Computed values

C4Nb2SiZr (R3m, #160) | r2SCAN | average DOS within approximately ±0.2 eV of the Fermi level 0.192 states/eV per atom
CuNi2 (P-3m1, #164) | PBEsol | average DOS within approximately ±0.2 eV of the Fermi level 1.348 states/eV per atom | average Fermi velocity 2.474 10⁵ m/s | spin polarization near the Fermi level -67.90 % | largest single-site spin moment (m_max) 0.447 μB | magneto-crystalline anisotropy energy per atom (positive values indicate an easy axis) -0.069 meV atom⁻¹ | MAE per unit volume (positive for easy-axis anisotropy) -1.034 MJ/m³
HfTaSe4 (P-3m1), +1.5% biaxial strain in the (0001) plane, other dimensions held | r2SCAN+D3(BJ) | average DOS within approximately ±0.2 eV of the Fermi level 0.404 states/eV per atom | strain energy 4.859 meV atom⁻¹ | average in-plane stress (σxx + σyy)/2 (tensile > 0) 2.280 GPa
CrF6Tl2 (P-3m1, #164) | AM05 | average DOS within approximately ±0.2 eV of the Fermi level 0.779 states/eV per atom | spin polarization near the Fermi level 100 % | largest single-site spin moment (m_max) 1.939 μB
delta′-NNb, -1.5% uniaxial strain along [11-20] | HISS+SOC | average DOS within approximately ±0.2 eV of the Fermi level 0.115 states/eV per atom
Al4FeSc2Sn2 (I4/mmm, #139) | revTPSS | average DOS within approximately ±0.2 eV of the Fermi level 0.334 states/eV per atom
SbSc4Te4 (C2/m, #12) | OFR2 | average DOS within approximately ±0.2 eV of the Fermi level 0.338 states/eV per atom
MoCr5AlGa (Pmm2) | rSCAN | average DOS within approximately ±0.2 eV of the Fermi level 0.661 states/eV per atom
Hf6PdGa2 (P-62m) | mBEEF | average DOS within approximately ±0.2 eV of the Fermi level 0.896 states/eV per atom
GaY3Zn2 (P-3m1, #164), +0.8% biaxial strain in the (0001) plane | r2SCAN+SOC | average DOS within approximately ±0.2 eV of the Fermi level 0.732 states/eV per atom | strain energy 1.429 meV atom⁻¹ | average in-plane stress (σxx + σyy)/2 (tensile > 0) 1.246 GPa
MnP-type PW (Pnma, #62), +1.8% shear strain between [001] and [100] | PBEsol | average DOS within approximately ±0.2 eV of the Fermi level 0.405 states/eV per atom | strain energy 2.783 meV atom⁻¹ | stress in shear 3.410 GPa
Ti3Co4 (I4/mmm) | PBEsol+SOC | average DOS within approximately ±0.2 eV of the Fermi level 1.250 states/eV per atom | largest single-site spin moment (m_max) 1.395 μB | maximum magnitude of the site-projected orbital moment 0.068 μB